| Compound | Symmetry | System | Functional | Remark | Result | experimental value |
|---|---|---|---|---|---|---|
| CoPt | P4/nmm, tetragonal | - | HSE06 hybrid DFT | doubtful: it includes the strain energy of another functional's geometry | heat of formation -0.19 eV/atom | CoPt (P4/mmm): formation enthalpy -26.8 kJ/mol (ordered) |
| ordered CdSe0.5Te0.5 | P3m1, trigonal | v_Cd^{0} (next to 1 Se and 3 Te), 36-atom cell, from the pure elements | DFT (PBEsol) | - | formation enthalpy 2.32 eV | - |
| Pt2S3Se | - | sheet | r2SCAN+D3(BJ) | - | ionisation energy 6.38 eV | - |
| ZnCuAl4O8 | F-43m | - | r2SCAN+D3(BJ) | - | electronic density of states near the Fermi level (within about 0.4 eV) 0.222 states/eV per atom; near-E_F spin polarization -97.96 %; highest spin magnetic moment among all atomic sites 0.649 Bohr magnetons | - |
| CaPS3 | C2/m, monoclinic | isolated sheet, 1 layer | rev-vdW-DF2 | - | nearest-neighbor distance averaged over all atoms 2.205 angstrom; thickness between the outermost atoms 3.391 angstrom; length of lattice vector a 6.513 angstrom | - |
| TaVWSi6 | Fmm2 | (110) surface, 7.9 Å film | r2SCAN+SOC | - | work function 4.81 eV | - |
| CdHgZn3Te5 | R3m | - | Stillinger-Weber (force field) | - | G_Hill 19.35 GPa; E_Hill 51.31 GPa; C11 82.16 GPa; C12 37.93 GPa; C13 32.55 GPa; C33 73.67 GPa | - |
| ordered In0.5Al0.5P | Aem2, orthorhombic | Sn_In (site 1 of 2), 1 in 8 | DFT (PBEsol) | - | computed largest gap near E_F 0.990 eV; computed energy separation between the highest filled and lowest empty states 0.000 eV | In0.5Al0.5P (alloy, F-43m): smallest direct gap 2.61 eV (film, 6e+17 carriers per cm³, p-type cladding layer in laser structure, photoreflectance) |
| Hf4NbC2N3 | I4mm, tetragonal | H_i^{0}, 50-atom cell | HSE06 hybrid DFT | - | electronic density of states near the Fermi level (within about 0.4 eV) 0.235 states/eV per atom | - |
| Rb2NbCl6 | Fm-3m | V substituting for Nb, 1 in 4 | DFT (PBEsol) | - | electronic density of states near the Fermi level (within about 0.4 eV) 0.479 states/eV per atom; near-E_F spin polarization 73.40 %; net spin magnetisation per cell 4 Bohr magnetons; highest spin magnetic moment among all atomic sites 1.654 Bohr magnetons | - |
| Li2BaSiTe4 | I-42m, tetragonal | Se_Te, 1 in 16 | HSE06 hybrid DFT | - | computed largest gap near E_F 1.478 eV; computed energy separation between the highest filled and lowest empty states 1.478 eV | - |
| HfPd3Te7Se | P3m1 | P substituting for Te (site 2 of 7), 1 in 21 | PET-OMAD-S (machine-learned potential) | doubtful: it includes the strain energy of another functional's geometry | energy of substitution 0.60 eV | - |
| ordered In0.5Al0.5As0.5Sb0.5 | Pmn21, orthorhombic | v_In^{0}, 32-atom cell, from the pure elements | MACE-MPA-0 (machine-learned potential) | - | formation enthalpy 1.85 eV | - |
| PdPt2Ge4 | P2/m | - | MACE-MPA-0 (machine-learned potential) | - | maximum zone-centre phonon frequency ω_max of the modelled cell 215.2 cm-1; ΔE_mix vs. R-3m Pt3Ge4 and R-3m Pd3Ge4 3.282 meV atom⁻¹ | - |
| CdHg2Se3 | Cmc21, orthorhombic | - | r2SCAN meta-GGA | doubtful: two programs disagree under PBEsol | average volume per atom 29.5 A^3/atom | - |
| Fe5CoGe6 | P2/m, monoclinic | Fe_Ge^{0} (next to 6 Fe), 24-atom cell | r2SCAN meta-GGA | - | mean radial shift ⟨Δr⟩ of the defect's first neighbours (negative if inward) 0.035 angstrom; largest displacement of a host atom 0.167 angstrom | - |
| Zr6RuBi2 | P31m | neutral Zr-on-Bi antisite, 27-atom cell, from the pure elements | r2SCAN+SOC | - | formation enthalpy 1.94 eV | - |
| K4FeOsRu2O12 | R3m | - | r2SCAN meta-GGA | doubtful | net magnetic moment μ 0.46 μB/atom | - |
| Hf3S4SeTe | Cm | sheet, 2 layers | r2SCAN+D3(BJ) | - | cleavage energy 0.32 J m-2 | - |
| Bi5Sb7 | - | slab cut parallel to the (010) plane, about 13 Å thick ({11-20} on the underlying hexagonal axes), with P for the outermost Sb | HSE06 hybrid DFT | - | computed bandgap 0.46 eV | - |
| BaGa3Al4 | P4/mmm | - | AM05 | doubtful | electronic density of states near the Fermi level (within about 0.4 eV) 0.265 states/eV per atom | - |
| BaPtAuBi2 | P21/m, monoclinic | (010) surface plane, 9.8 Å film | r2SCAN+SOC | doubtful: it includes the strain energy of another functional's geometry | surface formation energy 0.56 J m-2 | - |
| LiNb4O6 | Pmmm, orthorhombic | v_Nb^{0} (site 1 of 3), 33-atom cell | DFT (PBEsol) | - | electronic density of states near the Fermi level (within about 0.4 eV) 0.282 states/eV per atom | - |
| MgSc3Ni2 | P4/mmm, tetragonal | (101) surface plane, 9.1 Å film | DFT-LDA | doubtful: it includes the strain energy of another functional's geometry | surface formation energy 1.70 J m-2 | - |